DFT results

La3Mg4Sn4 (Immm) / DFT (PBEsol) / crystal density 5.67 g/cm3 / ΔE vs. competing phases 24 meV per atom / D(EF) 0.73 per eV per atom
Mg3CdS4 (P-4m2), neutral Cd vacancy / r2SCAN+rVV10 / change in net spin moment caused by a single vacancy 0.00 μ_B
CoPd3Si8 (Pm-3m), (210) surface, no spin / DFT (PBEsol) / γ_surf 1.3 J m⁻²
rocksalt LuBi / r2SCAN+rVV10 / elongation of the Wulff polyhedron 1 / flatness of the crystal's equilibrium form 1 / Wulff area fraction of the main facet family 100 % / area-weighted mean surface energy from the Wulff construction 0.713 J m⁻² / E_form (5 nm NP) -0.734 eV per atom / Wulff crystal sphericity 0.81